{"compound": "MgYRh", "space_group": "P-62m", "method": "optB88-vdW", "calculated Eg [eV]": 0.00}
{"compound": "BaHgSnSr", "space_group": "F-43m, no. 216", "system": "bismuth on the tin site, substitution level 1/8", "method": "DFT-r2SCAN", "cell length a [Å]": 8.263, "average of the 8 shortest interatomic distances from the doping site [Å]": 3.605, "change in average atomic volume [%]": 0.204}